crystal & case & functional & remark & result \\
\hline
Sb on Ta's site in amorphous Ru37Ta37N26 & mean over sites & r²SCAN & not checked against measurements; a learned potential made the glass; only 2 sites gave a value & substitution energy with bulk Sb and bulk Ta as reference states 2.56 eV \\
single Ta-for-Ni substitution in the top atomic plane of a ferromagnetic Ni(111) slab & - & BEEF-vdW on rescaled rev-vdW-DF2 geometries & the same calculation in rev-vdW-DF2 missed its lab check on pure metals & formation energy of substitutional Ta on the Ni site, referenced to solid Ta and ferromagnetic solid Ni -0.51 eV; energy of segregation from the corresponding site 4.0 Å deep to this site (negative if favorable) 0.36 eV \\
Rh in place of one Co atom 4.1 Å below the Al/Co-terminated CoAl(110) surface & - & BEEF-vdW on rescaled rev-vdW-DF2 geometries & the same calculation in rev-vdW-DF2 missed its lab check on pure metals & formation energy of substitutional Rh on the Co site, referenced to solid Rh and ferromagnetic solid Co -0.78 eV \\
Si/Ti-terminated TiSi(210) with one Ti atom 0.4 Å below the surface replaced by Pd & cell axes ordered b < c < a & BEEF-vdW on rescaled rev-vdW-DF2 geometries & the same calculation in rev-vdW-DF2 missed its lab check on pure metals & ΔE_sub (Pd from Pd(s), Ti to Ti(s)) 0.27 eV; energy of segregation from the corresponding site 5.1 Å deep to this site (negative if favorable) -1.49 eV \\
B on W's site in amorphous W4N & mean over sites & RPBE on r²SCAN geometries & not checked against measurements; a learned potential made the glass & substitution energy with bulk B and bulk W as reference states 0.70 eV \\
Si/Ti-terminated Ti5Si3(0001) with one Ti atom 0.2 Å below the surface replaced by Mo & - & r²SCAN+rVV10 on rescaled rev-vdW-DF2 geometries & the same calculation in rev-vdW-DF2 missed its lab check on pure metals; the slab may have a lower magnetic state & ΔE_sub (Mo from Mo(s), Ti to Ti(s)) 0.64 eV; energy of segregation from the corresponding site 5.1 Å deep to this site (negative if favorable) -0.17 eV \\
H in place of one Si atom 4.6 Å below the Si/Ti-terminated C54-TiSi2(131) surface & axes a < b < c, H sits at the side of the vacancy, whose formation is included & BEEF-vdW on rescaled rev-vdW-DF2 geometries & the same calculation in rev-vdW-DF2 missed its lab check on pure metals & E_sub(H_Si), references ½ H2 gas and solid Si 2.36 eV \\
single Ru-on-Al antisite defect 2.1 Å under the RuAl(110) surface with Al/Ru termination & - & rev-vdW-DF2 & this method missed its lab check on pure metals; magnetic, but relaxed without spin & ΔE_sub (Ru from Ru(s), Al to Al(s)) 2.17 eV \\
substitutional Hf at the Si site 5.4 Å below the Sc-terminated ScSi(010) surface & setting with b > a > c & rev-vdW-DF2 & this method missed its lab check on pure metals; run without spin, though it may be magnetic & ΔE_sub (Hf from Hf(s), Si to Si(s)) 3.73 eV \\
amorphous Ti42Si8N50 with one Ti atom replaced by Nb & average over sites & r²SCAN & not checked against measurements; a learned potential made the glass & substitution energy with bulk Nb and bulk Ti as reference states 1.19 eV \\
Al in place of one W atom in the top plane of the W(100) surface & - & BEEF-vdW on rescaled rev-vdW-DF2 geometries & the same calculation in rev-vdW-DF2 missed its lab check on pure metals & ΔE_sub (Al from Al(s), W to W(s)) -1.38 eV; energy of segregation from the corresponding site 4.6 Å deep to this site (negative if favorable) -1.86 eV \\
Si-terminated NbSi2(10-12) with one Si atom in the surface plane replaced by Nb & - & RPBE on rescaled rev-vdW-DF2 geometries & the same calculation in rev-vdW-DF2 missed its lab check on pure metals & ΔE_sub (Nb from Nb(s), Si to Si(s)) 1.74 eV; energy of segregation from the corresponding site 4.1 Å deep to this site (negative if favorable) -0.08 eV \\
Ir in place of one Mo atom 1.4 Å below the Mo(100) surface & - & RPBE on rescaled rev-vdW-DF2 geometries & the same calculation in rev-vdW-DF2 missed its lab check on pure metals & ΔE_sub (Ir from Ir(s), Mo to Mo(s)) 0.18 eV; energy of segregation from the corresponding site 4.6 Å deep to this site (negative if favorable) 0.10 eV \\
amorphous Ti35Al15N50 with one Ti atom replaced by Re & average over sites & PBEsol on r²SCAN geometries & not checked against measurements; a learned potential made the glass & substitution energy with bulk Re and bulk Ti as reference states 3.23 eV \\
Ru(10-11) with one Ru atom 0.3 Å below the surface replaced by Rh & - & r²SCAN+rVV10 on rescaled rev-vdW-DF2 geometries & the same calculation in rev-vdW-DF2 missed its lab check on pure metals & ΔE_sub (Rh from Rh(s), Ru to Ru(s)) -0.39 eV; energy of segregation from the corresponding site 4.4 Å deep to this site (negative if favorable) -0.36 eV \\
substitutional Pd at a top-layer Al site of the Al-terminated θ-CuAl2(001) surface & optimized geometry has Pd off its nominal site & rev-vdW-DF2 & this method missed its lab check on pure metals & ΔE_sub (Pd from Pd(s), Al to Al(s)) -0.74 eV; energy of segregation from the corresponding site 4.7 Å deep to this site (negative if favorable) 0.06 eV \\
amorphous Ta50C25N25 with one Ta atom replaced by Ga & average over sites & PBEsol on r²SCAN geometries & not checked against measurements; a learned potential made the glass & substitution energy with bulk Ga and bulk Ta as reference states 2.25 eV \\
Ta on one N site 4.3 Å below the TiN(100) surface & optimized geometry has Ta off its nominal site & rev-vdW-DF2 & this method missed its lab check on pure metals & defect formation energy of substitutional Ta at N site, referenced to elemental solid Ta and gaseous NH3 minus 3/2 H2 11.42 eV \\
Pd in place of one Ni atom 0.2 Å below the Al/Ni-terminated NiAl(110) surface & - & RPBE on rescaled rev-vdW-DF2 geometries & the same calculation in rev-vdW-DF2 missed its lab check on pure metals & formation energy of substitutional Pd on the Ni site, referenced to solid Pd and ferromagnetic solid Ni -0.73 eV; energy of segregation from the corresponding site 4.2 Å deep to this site (negative if favorable) -0.52 eV \\
Pd on Zr's site in amorphous Ru50Zr50 & mean over sites & r²SCAN & not checked against measurements; a learned potential made the glass; only 1 site gave a value & substitution energy with bulk Pd and bulk Zr as reference states 1.06 eV \\
substitutional S on the Ta site 3.7 Å below the N-terminated ε-TaN(10-11) surface & - & BEEF-vdW on rescaled rev-vdW-DF2 geometries & the same calculation in rev-vdW-DF2 missed its lab check on pure metals; metastable, as a structure with a displaced host atom lies over 1 eV lower & E_f(S_Ta) referenced to H2S(g) − H2(g) and solid Ta 7.02 eV \\
Al/Ir-terminated IrAl(110) with one Ir atom 0.3 Å below the surface replaced by Pd & - & r²SCAN+rVV10 on rescaled rev-vdW-DF2 geometries & the same calculation in rev-vdW-DF2 missed its lab check on pure metals & ΔE_sub (Pd from Pd(s), Ir to Ir(s)) -0.24 eV; energy of segregation from the corresponding site 4.4 Å deep to this site (negative if favorable) -0.83 eV \\
substitutional Mg on one Si site 0.4 Å below the Si-terminated ZrSi2(021) surface & setting with b > a > c & r²SCAN+rVV10 on rescaled rev-vdW-DF2 geometries & the same calculation in rev-vdW-DF2 missed its lab check on pure metals & ΔE_sub (Mg from Mg(s), Si to Si(s)) 0.51 eV; energy of segregation from the corresponding site 5.3 Å deep to this site (negative if favorable) -0.78 eV \\
Ni/Si-terminated NiSi(010) with one Si atom 1.6 Å below the surface replaced by Rh & crystal axes b, a, c in order of increasing length & RPBE on rescaled rev-vdW-DF2 geometries & the same calculation in rev-vdW-DF2 missed its lab check on pure metals; a host atom moved far off its site & ΔE_sub (Rh from Rh(s), Si to Si(s)) 0.42 eV; energy of segregation from the corresponding site 5.0 Å deep to this site (negative if favorable) -1.33 eV \\